Calculated properties

Formula  Symmetry  Method  Nearest neighbours (H–O) [Å]  Nearest neighbours (H–C) [Å]  Nearest neighbours (O–S) [Å]  Nearest neighbours (Cu–O) [Å]
C12H38CuO14S8  P-1  r2SCAN+rVV10  1.01  1.09  1.44  1.96